{"compound": "bare Ru(0001) surface", "system": "C atom (bonded to N and 3 C; C-N 1.50 Å, C-C 1.52 to 1.53 Å) of intact adsorbed Mo(NtBu)2(NMe2)2, areal coverage of 0.63 per square nanometer", "method": "RPBE ΔSCF on r2SCAN+rVV10 geometries", "remark": "not checked against measurements; partly dissociated, with a bond stretched by over 18%", "core-level C 1s binding-energy shift (relative to C bonded to N and 3 C in gaseous Mo(NtBu)2(NMe2)2, after adding the adsorbate-free surface's work function) [eV]": -0.44}
{"compound": "otherwise H-covered 2×1 surface of diamond(001)", "system": "reaction H2O(g) → OH* + H* (dissociative adsorption) at the two atoms of one dimer (bare C and bare C), 1.01 nm² supercell", "method": "rev-vdW-DF2//r2SCAN+rVV10", "remark": "r2SCAN+rVV10 missed its lab check on barriers", "activation barrier from the adsorbed state [eV]": 0.91, "transition state energy with respect to the isolated reactants [eV]": 0.60, "ΔE‡_rev [eV]": 3.42}